Calculated properties

Task: estimate the r2SCAN result for Bi at the Σ5 (001) twist grain boundary in fcc Cu (most stable site, one solute atom per 0.64 nm²).
Answer: shortest Bi-Cu distance from the solute 2.73 Å, Bader charge of the Bi solute 0.16 e and Voronoi volume of the Bi solute 15.1 Å³